a GeSi3TiZr(100) slab (space group C2, monoclinic) (4.4 Å film) was studied in PET-OMat-S (machine-learned potential), where its surface energy equals 1.33 J/m^2.
Within rev-vdW-DF2, the N(O) defect (site 3 of 4) in Ca3Cu2O6Zn (space group P2/m, monoclinic) (16.7% N) is found to have a density of states N(E) averaged over approximately EF ± 0.4 eV of 0.246 states/eV per atom.